{"formula": "(101)-oriented alpha-cristobalite SiO2 with 4.9 Q3 Si-OH surface sites per nm²", "case": "band of the O-H stretch of hydrogen-bonded OH bonded to Si (mixed with the O-H stretch of hydrogen-bonded OH bonded to Ge; the lower in wavenumber of 2 such; one mode per cell) at the reacting site before the step Ge-O-H* + HfCl4 → Ge-O-HfCl3* + HCl (earlier: GeCl4 binds at O-H and loses Cl as HCl, then H2O replaces the grafted group's Cl with OH, releasing HCl (three times)), cell area 1.6 nm²", "xc": "PBEsol", "remark": "such values missed their lab check in r2SCAN+rVV10", "harmonic wavenumber [cm-1]": 3119}
{"formula": "H-terminated 4H-SiC(0001) (one H per surface Si atom)", "case": "band of the skeletal bend at N bonded to two C and Hf (mixed with the skeletal bend at Hf bonded to three N and Si; torsion of CH3 bonded to N; 2 modes per cell) at the reacting site after the step Si-H* + Hf(NMe2)4 → Si-Hf(NMe2)3* + HNMe2, cell area 1.0 nm²", "xc": "rev-vdW-DF2", "remark": "the product may have lower forms; less sure, as it couples to atoms that were held", "harmonic wavenumber (intensity-weighted mean) [cm-1]": 295}
{"formula": "hydroxylated monoclinic ZrO2(001) slab carrying 7.5 bridging OH groups per square nanometer", "case": "band of the rock of CH3 bonded to Si (the highest in wavenumber of 3 such; 3 modes per cell) at the reacting site after the step O-H* + SiMe3(NMe2) → O-SiMe3* + HNMe2, cell area 1.1 nm²", "xc": "r²SCAN+rVV10", "remark": "such values missed their lab check in r2SCAN+rVV10; the product may have lower forms", "harmonic wavenumber (intensity-weighted mean) [cm-1]": 853, "harmonic wavenumber with D in place of H [cm-1]": 729}
{"formula": "Ge(100)-(2×1) with coadsorbed SH and H (one pair per dimer, all SH along one edge of the dimer row)", "case": "band of the S-H stretch of SH bonded to Ge (mixed with the S-H stretch of weakly hydrogen-bonded SH bonded to Ge; 2 modes per cell) at the reacting site before the step S-H* + Hf(NMe2)4 → S-Hf(NMe2)3* + HNMe2, cell area 1.3 nm²", "xc": "PBEsol", "harmonic wavenumber (intensity-weighted mean) [cm-1]": 2535}
{"formula": "(0001) surface of β-Si3N4 bearing 6.0 NH2 and 6.0 NH per square nanometer", "case": "band of the Si-N stretch of NH bonded to Hf and Si (one mode per cell) at the reacting site after the step N-H* + Hf(MeCp)2Me(OMe) → N-Hf(MeCp)2(OMe)* + CH4, cell area 1.5 nm²", "xc": "PBEsol", "remark": "such values missed their lab check in r2SCAN+rVV10; the product may have lower forms", "harmonic wavenumber [cm-1]": 859}
{"formula": "Ru(0001) with 0.25 ML of O in hcp hollows, (2×2)", "case": "band of the C-H stretch of CH3 bonded to C (the lower in wavenumber of 2 such; one mode per cell) at the reacting site after the step ZnEt2 → ZnEt* + Et*, cell area 1.0 nm²", "xc": "rev-vdW-DF2", "remark": "such values missed their lab check in r2SCAN+rVV10; the product may have lower forms", "harmonic wavenumber [cm-1]": 2549}
{"formula": "zincblende SiGe", "sg": "F-43m", "case": "B_{Si}-V_{Si}, an ordered alloy, charge 0, Cs symmetry, local vibrational mode: the 2nd highest of 3", "xc": "r²SCAN", "remark": "the cell may be too small; may depend on the cell's size and k-points", "harmonic wavenumber [cm-1]": 554, "harmonic wavenumber (¹⁰B in place of ¹¹B at the defect's B) [cm-1]": 579}
{"formula": "GaN", "case": "B_{Ga}-Li_{Ga}, charge -2, C1 symmetry, local vibrational mode: the highest of 8 found about its light atoms, mainly a stretch of N-B", "xc": "RPBE at r²SCAN's lattice", "remark": "further local modes may be missing", "harmonic wavenumber [cm-1]": 855}
{"formula": "cubic diamond (C)", "case": "C_{i} center, charge -1, D2 but nearly D2d symmetry, local vibrational mode: the 2nd highest of 2", "xc": "RPBE at r²SCAN's lattice", "harmonic wavenumber [cm-1]": 1575}
{"formula": "MgO", "case": "B_{Mg}-Li_{Mg}, charge 0, Cs symmetry, local vibrational mode: the 3rd highest of 4, mostly of atoms other than the defect's B and Li", "xc": "PBEsol at r²SCAN's lattice", "remark": "its lab check passed, but had no case like this", "harmonic wavenumber [cm-1]": 833}
{"formula": "bare Co(0001) surface", "case": "band of the Mo-Cl stretch of Cl bonded to two Co and Mo (one mode per cell) at the reacting site after the step MoCl5 → MoCl4* + Cl*, cell area 0.8 nm²", "xc": "rev-vdW-DF2", "remark": "such values missed their lab check in r2SCAN+rVV10; the product may have lower forms", "harmonic wavenumber [cm-1]": 302}
{"formula": "GaAs", "case": "N_{i} center, charge -1, Cs symmetry, local vibrational mode: the 2nd highest of 3", "xc": "r²SCAN", "harmonic wavenumber [cm-1]": 623, "harmonic wavenumber (64-site cell, one k-point) [cm-1]": 599, "harmonic wavenumber (¹⁵N in place of ¹⁴N at the defect's N) [cm-1]": 605}
{"formula": "zinc-blende InP", "sg": "F-43m", "case": "Cd on In's site next to interstitial H, charge 0, C3v symmetry, local vibrational mode: the 2nd highest of 3 found about its light atoms, a bend or wag of H across its bond to P, 2-fold degenerate", "xc": "HSE06 at r²SCAN's lattice", "harmonic wavenumber (64-site cell, one k-point) [cm-1]": 486}
{"formula": "α-SnO", "sg": "P4/nmm", "case": "vacancy of O next to interstitial H, charge +1, Cs but nearly D2d symmetry, local vibrational mode: the 3rd highest of 3", "xc": "r²SCAN", "remark": "its lab check passed, but had no case like this; the H fills the vacancy; less sure, as it changed much in a smaller cell; may lie within the host's longitudinal optical band", "harmonic wavenumber [cm-1]": 549}
{"formula": "otherwise H-covered Si(110)", "case": "band of the umbrella of CH3 bonded to Ge (one mode per cell) at the reacting site before the step CH3* + H* → CH4(g) (at two bonded surface atoms (Ge-CH3 and Ge-H)), 1.3 nm² cell", "xc": "PBEsol", "harmonic wavenumber [cm-1]": 1179}
{"formula": "InGaZnO4 (amorphous, surface OH: 6.9 nm⁻²)", "case": "band of the O-H stretch of weakly hydrogen-bonded OH bonded to two Zn (one mode per cell) at the reacting site before the step O-HfCl3* + H2O → O-HfCl2(OH)* + HCl (earlier: HfCl4 binds at O-H and loses Cl as HCl), cell area 1.2 nm²", "xc": "PBEsol", "remark": "such values missed their lab check in r2SCAN+rVV10; one small patch, and a learned potential made the glass; other bonds also changed, which the equation doesn't show", "harmonic wavenumber [cm-1]": 3591}
{"formula": "Ir(111), with a quarter layer of O in fcc hollows (2×2)", "case": "band of the bend of CH bonded to two C, Ir and Pt (mixed with the C-C stretch of CH bonded to two C and Pt; C-C stretch of CH2 bonded to C and Ir; the highest in wavenumber of 4 such; one mode per cell) at the reacting site after the step Pt(MeCp)Me3 → C9H15Pt* + H* (Pt(MeCp)Me3 dissociates at a C-H bond of the ring's methyl), 1.0 nm² cell", "xc": "rev-vdW-DF2", "remark": "such values missed their lab check in r2SCAN+rVV10; the product may have lower forms", "harmonic wavenumber [cm-1]": 1163}
{"formula": "Si2N2O", "sg": "Cmc2_1", "case": "Al_{Si}-V_{O}, charge -1, C1 symmetry, local vibrational mode: the 2nd highest of 2, mostly of atoms other than the defect's Al, in a phonon gap", "xc": "HSE06 at r²SCAN's lattice", "remark": "its lab check passed, but had no case like this", "harmonic wavenumber [cm-1]": 857}
{"formula": "Cu2O", "sg": "Pn-3m", "case": "N on O's site next to interstitial H, charge 0, Cs symmetry, local vibrational mode: the 3rd highest of 5, a bend or wag of H across its bond to N", "xc": "r²SCAN", "remark": "the structure may be metastable in r2SCAN", "harmonic wavenumber [cm-1]": 806, "harmonic wavenumber (¹⁵N in place of ¹⁴N at the defect's N) [cm-1]": 797}
{"formula": "AlN", "case": "B_{Al}-N_{i}, charge +1, Cs symmetry, local vibrational mode: the highest of 2, mainly a stretch of N-N", "xc": "r²SCAN", "remark": "the ground state's spin is unsure", "harmonic wavenumber [cm-1]": 1463, "harmonic wavenumber (¹⁵N in place of ¹⁴N at the defect's N) [cm-1]": 1438, "harmonic wavenumber (¹⁵N in place of ¹⁴N at an N 1.28 Å from the defect's N) [cm-1]": 1439}
{"formula": "zinc-blende ZnS(110) with 1 ML of H2S (one per surface Zn), one-third dissociated into SH and H", "case": "band of the rock of SH2 bonded to Zn (mixed with the wag of SH2 bonded to Zn; the higher in wavenumber of 2 such; one mode per cell) at the reacting site after the step S-H* + HfCl4 → S-HfCl3* + HCl, cell area 1.2 nm²", "xc": "rev-vdW-DF2", "remark": "the product may have lower forms", "harmonic wavenumber [cm-1]": 635}
{"formula": "GaP", "case": "P_{i} center, charge -1, C2 symmetry, local vibrational mode: the 4th highest of 4 found about its light atoms, in a phonon gap", "xc": "r²SCAN", "remark": "its lab check passed, but had no case like this", "harmonic wavenumber [cm-1]": 284}
{"formula": "OH-covered monoclinic HfO2(-111) (2.3 terminal OH nm⁻², 2.3 bridging OH nm⁻²)", "case": "band of the Hf-O stretch of OH bonded to two Hf (mixed with the antisymmetric W-F stretch of F bonded to Hf and W; antisymmetric Hf-O stretch of O bonded to three Hf and W; the lower in wavenumber of 2 such; one mode per cell) at the reacting site after the step O-H* + WF6 → O-WF5* + HF, cell area 1.3 nm²", "xc": "PBEsol", "remark": "such values missed their lab check in r2SCAN+rVV10; other bonds also changed, which the equation doesn't show; the product may have lower forms; less sure, as it couples to atoms that were held", "harmonic wavenumber [cm-1]": 434}
{"formula": "CdTe", "case": "Ag_{Cd}-P_{Te}, charge -1, C3v symmetry, local vibrational mode: the highest of 2, 2-fold degenerate", "xc": "r²SCAN", "remark": "a nearby empty level may soften the modes too much", "harmonic wavenumber [cm-1]": 280, "harmonic wavenumber (64-site cell, one k-point) [cm-1]": 294}
{"formula": "zircon-type HfSiO4", "case": "B_{Si}-Si_{Hf}, charge -2, Cs symmetry, local vibrational mode: the highest of 3, in a phonon gap", "xc": "HSE06 at r²SCAN's lattice", "remark": "its lab check passed, but had no case like this", "harmonic wavenumber [cm-1]": 828}
{"formula": "rutile GeO2", "sg": "P42/mnm", "case": "vacancy of Ge next to interstitial H, charge -3, Cs symmetry, local vibrational mode: the 2nd highest of 2, a bend or wag of H across its bond to O", "xc": "RPBE at r²SCAN's lattice", "harmonic wavenumber [cm-1]": 1185}
{"formula": "bare Mo(110) surface", "case": "band of the umbrella of CH3 bonded to In and Mo (one mode per cell) at the reacting site after the step InMe3 → InMe2* + Me*, cell area 1.1 nm²", "xc": "rev-vdW-DF2", "remark": "such values missed their lab check in r2SCAN+rVV10; the product may have lower forms", "harmonic wavenumber [cm-1]": 1118}
{"formula": "TiN(111), with a full layer of NH in the places of the next N", "case": "band of the N-H stretch of hydrogen-bonded NH bonded to three Ti (2 modes per cell) at the reacting site after the step N-H* + MoO2Cl2 → N-MoO2Cl* + HCl, 0.9 nm² cell", "xc": "rev-vdW-DF2", "remark": "such values missed their lab check in r2SCAN+rVV10; an idealized termination; the product may have lower forms", "harmonic wavenumber (intensity-weighted mean) [cm-1]": 3342}
{"formula": "bare Al(111)", "case": "band of the symmetric Al-Mo stretch of Mo bonded to four Al and four Cl (mixed with the motion of the slab's own bonds; Al-Cl stretch of Cl bonded to Al and Mo; one mode per cell) at the reacting site before the step MoCl4* → MoCl3* + Cl* (earlier: MoCl5 dissociates at its bond to Cl), 1.1 nm² cell", "xc": "PBEsol", "remark": "such values missed their lab check in r2SCAN+rVV10", "harmonic wavenumber [cm-1]": 342}